NaInO2 [R-3m], -2.4% uniaxial strain along [1-100] / r²SCAN0 / calculated lowest direct bandgap 4.808 eV [measured: unstrained NaInO2 (R-3m): band gap = 3.9 eV (powder)]
TiAgPtAl [I-4m2, #119] / r²SCAN+rVV10 / V/N 15 Å^3/atom
Mg2CoAl [P6_3/mmc, #194], using the Mg2PtAl cell parameters / r²SCAN / calculated E_gap 0.0 eV
Au6Si2O7 [P2/c, #13] / AM05 / DOS within ~0.4 eV of EF 0.224 states/eV per atom